Task: estimate the r2SCAN meta-GGA result for AgCa2GaSe4 (No. 121).
Answer: density 3.972 g/cm³, mean distance to the nearest neighbour 2.561 Å, lattice constant a 6.283 Å, lattice constant c 12.15 Å and mean distance from the Ca site to its 4 nearest neighbours 2.814 Å

Task: estimate the r²SCAN+D3(BJ) result for ZrPt2S3Se3 (No. 156).
Answer: density 7.159 g/cm³, mean distance to the nearest neighbour 2.505 Å, lattice constant a 3.647 Å, lattice constant c 16.40 Å and mean distance from the Zr site to its 6 nearest neighbours 2.662 Å

Q: What does DFT (PBEsol) give for MgGe5 (No. 189)?
A: The density is 5.823 g/cm³, the mean distance to the nearest neighbour is 2.938 Å, the lattice constant a is 5.098 Å, the lattice constant c is 4.909 Å and the mean distance from the Ge site to its 12 nearest neighbours is 2.965 Å.

Q: What does r2SCAN meta-GGA give for ordered CoNiAs0.75P0.25 (No. 107)?
A: The density is 8.460 g/cm³, the mean distance to the nearest neighbour is 2.221 Å, the lattice constant a is 5.003 Å, the lattice constant c is 11.39 Å, the mean distance from P to its 5 nearest neighbours is 2.192 Å and the mean distance from As to its 5 nearest neighbours is 2.296 Å.

Q: What does HSE06 hybrid DFT give for K2SeO4 (No. 139)?
A: The density is 3.879 g/cm³, the mean distance to the nearest neighbour is 2.045 Å, the lattice constant a is 3.811 Å, the lattice constant c is 13.04 Å and the mean distance from the Se site to its 6 nearest neighbours is 1.835 Å.
In the lab, K2SeO4 (phase not stated) shows a density of 3.066 g/cm³ (293 K, orthorhombic).

Task: estimate the r2SCAN meta-GGA result for Mn4AlC (No. 97).
Answer: density 7.251 g/cm³, mean distance to the nearest neighbour 2.171 Å, lattice constant a 5.339 Å, lattice constant c 4.157 Å and mean distance from the Al site to its 10 nearest neighbours 2.249 Å

Task: estimate the r2SCAN meta-GGA result for NbCu (No. 59).
Answer: density 8.592 g/cm³, mean distance to the nearest neighbour 2.648 Å, lattice constant a 2.951 Å, lattice constant b 3.554 Å, lattice constant c 5.767 Å and mean distance from the Nb site to its 12 nearest neighbours 2.826 Å

Q: What does DFT (PBEsol) give for MgTaAu2 (Pmmm)?
A: The density is 14.56 g/cm³, the mean distance to the nearest neighbour is 2.860 Å, the lattice constant a is 2.945 Å, the lattice constant b is 2.973 Å and the mean distance from the Au site to its 12 nearest neighbours is 2.894 Å.

Task: estimate the r2SCAN meta-GGA result for Si5Ge (P3m1).
Answer: density 2.871 g/cm³, mean distance to the nearest neighbour 2.362 Å, lattice constant a 3.873 Å, lattice constant c 9.485 Å and mean distance from the Ge site to its 4 nearest neighbours 2.387 Å

Task: estimate the r2SCAN meta-GGA result for InGaAlSb3 (Cm).
Answer: density 5.139 g/cm³, mean distance to the nearest neighbour 2.689 Å, lattice constant a 23.09 Å, lattice constant b 4.445 Å, lattice constant c 7.703 Å and β of the conventional cell 109.4 °

Task: estimate the r2SCAN meta-GGA result for ordered Ga0.25Sc0.25In0.5N (No. 8).
Answer: density 7.197 g/cm³, mean distance to the nearest neighbour 2.203 Å, lattice constant a 10.55 Å, lattice constant b 3.205 Å, lattice constant c 5.543 Å and β of the conventional cell 99.83 °

Task: estimate the r2SCAN meta-GGA result for Ta2W4Ru (R-3m).
Answer: density 17.64 g/cm³, mean distance to the nearest neighbour 2.741 Å, lattice constant a 4.493 Å, lattice constant c 19.36 Å and mean distance from the Ru site to its 8 nearest neighbours 2.755 Å

Task: estimate the DFT (PBEsol) result for BaAu3Ga2 (No. 191).
Answer: density 11.36 g/cm³, mean distance to the nearest neighbour 2.786 Å, lattice constant a 6.114 Å, lattice constant c 3.919 Å and mean distance from the Au site to its 8 nearest neighbours 2.847 Å

Q: What does r2SCAN meta-GGA give for Au2Ag2Al (I4/mmm)?
A: The density is 12.57 g/cm³, the mean distance to the nearest neighbour is 2.754 Å, the lattice constant a is 3.056 Å, the lattice constant c is 18.02 Å and the mean distance from the Au site to its 13 nearest neighbours is 2.910 Å.

Q: What does r2SCAN meta-GGA give for BaSr2LaO4 (No. 8)?
A: The density is 5.936 g/cm³, the mean distance to the nearest neighbour is 2.537 Å, the lattice constant a is 12.31 Å, the lattice constant b is 3.697 Å, the lattice constant c is 6.443 Å and the β of the conventional cell is 100.5 °.

Q: What does HSE06 hybrid DFT give for ordered Ga2Se2.5S0.5 (No. 8)?
A: The density is 4.238 g/cm³, the mean distance to the nearest neighbour is 2.351 Å, the lattice constant a is 16.93 Å, the lattice constant b is 3.828 Å, the lattice constant c is 9.317 Å and the β of the conventional cell is 113.6 °.